DFT results

LDA run on BeAg₂GeS₄ (space group I4̄, #82) finished: calculated bandgap = 1.3 eV
HSEsol run on Ge2SnS2Te (space group P3m1) finished: calculated bandgap = 0.5 eV
DD-RSH-CAM run on Tl₂Ga₃P₃S₃ (space group Pm, #6) finished: calculated bandgap = 1.7 eV
r2SCAN run on Ti₃MoCuNi (space group I4/mmm, #139) finished: calculated bandgap = 0.0 eV
HSE06 run on InAlBP₃ (space group Cm, #8), uniaxial strain ∥ [010]: +2.4%, transverse dimensions constant finished: calculated bandgap = 1.3 eV
HSE06 run on RaAuSF (space group P4/nmm) finished: calculated bandgap = 1.3 eV
HSE06 run on ordered Mg₀.₅Cd₀.₅S₀.₅Se₀.₅ (space group P3m1, #156), (0001) plane strained biaxially by -1.5%, remaining dimensions unchanged finished: calculated bandgap = 2.4 eV
LDA run on YSF (space group Pnma) finished: calculated bandgap = 3.0 eV
GLLB-SC run on ZrO2 (space group P42/nmc), +1% uniaxial strain along [001] finished: calculated bandgap = 7.3 eV; vs expt.: unstrained ZrO2 (tetragonal, P42/nmc): band gap = 5.8 eV
HSE06 run on MgLa₂ (space group Cmcm, #63), (001) plane strained biaxially by +1%, remaining dimensions unchanged finished: calculated bandgap = 0.0 eV
HSE06 run on Pt₂AuCu (space group P4/mmm, #123) finished: calculated bandgap = 0.0 eV
PBEsol run on zinc-blende GaSb (space group F-43m), +6.75% shear strain between [110] and [001] finished: calculated bandgap = 0.0 eV; vs expt.: unstrained GaSb (ZnS type, F-43m): band gap = 0.7 eV (298 K)